Simulation summary

ZrHf₅N₆ (#187), at 4 GPa by DFT (LDA) => density of states within about 0.4 eV of the Fermi level 0.248 states/eV per atom
WVTi₂Si₈ (#21), -2% biaxial strain in the (001) plane by DFT (r2SCAN) => density of states within about 0.4 eV of the Fermi level 0.323 states/eV per atom, mean in-plane stress, positive in tension -9.505 GPa
Ge3Si5C4 (Pm) by MS2 => density of states within about 0.4 eV of the Fermi level 0.159 states/eV per atom
Nb₄TaTiN₆ (#156) by rev-vdW-DF2 => density of states within about 0.4 eV of the Fermi level 0.285 states/eV per atom
W₃NbSi₈ (#65), -1% uniaxial strain along [010] by DFT (LDA) => density of states within about 0.4 eV of the Fermi level 0.231 states/eV per atom
CaCo4O8 (R-3m), +2% uniaxial strain along [0001], other dimensions held by DFT (PBE) (remark: doubtful) => density of states within about 0.4 eV of the Fermi level 0.560 states/eV per atom
V2CN (P-3m1), spins ferromagnetic by DFT (PBEsol) => density of states within about 0.4 eV of the Fermi level 0.703 states/eV per atom, spin polarisation near the Fermi level -4.55 %, largest spin moment on one atom 0.308 μB
NbTa₂N₃ (#143), -1.6% uniaxial strain along [11-20] by DFT (r2SCAN) (remark: doubtful: the average over energy may be far from the value at the Fermi level itself, and can even change the other way) => density of states within about 0.4 eV of the Fermi level 0.110 states/eV per atom
AlMn₃Mg₂Se₈ (#166), +2% biaxial strain in the (11-20) plane, other dimensions held by DFT (PBEsol) => density of states within about 0.4 eV of the Fermi level 0.371 states/eV per atom, spin polarisation near the Fermi level 67.35 %, largest spin moment on one atom 3.765 μB, energy relative to the unstrained cell 7.309 meV/atom, mean in-plane stress, positive in tension 2.669 GPa
RuIr3O8 (R-3), +1% biaxial strain in the (11-20) plane by DFT (PBE) (remark: doubtful) => density of states within about 0.4 eV of the Fermi level 0.614 states/eV per atom
Al3Te4 (Fd-3m) by PBE+D3 => density of states within about 0.4 eV of the Fermi level 0.273 states/eV per atom
HfZr5N6 (C2/m), +1% uniaxial strain along [001] by DFT (PBE) => density of states within about 0.4 eV of the Fermi level 0.324 states/eV per atom, energy relative to the unstrained cell 1.309 meV/atom, uniaxial stress, positive in tension 3.747 GPa
PdZn₃Mn₄ (#229) by DFT (LDA) => density of states within about 0.4 eV of the Fermi level 0.782 states/eV per atom, largest spin moment on one atom 2.944 μB
Al₂V₃N (#213), +3% biaxial strain in the (001) plane, other dimensions held by DFT (r2SCAN) => density of states within about 0.4 eV of the Fermi level 0.600 states/eV per atom, energy relative to the unstrained cell 30.42 meV/atom, mean in-plane stress, positive in tension 12.88 GPa
TaHfSSe₃ (#156) by rev-vdW-DF2 => density of states within about 0.4 eV of the Fermi level 0.340 states/eV per atom
Hf3ZrTi2N6 (P-1), +1.6% biaxial strain in the (001) plane, other dimensions held by DFT (LDA) => density of states within about 0.4 eV of the Fermi level 0.381 states/eV per atom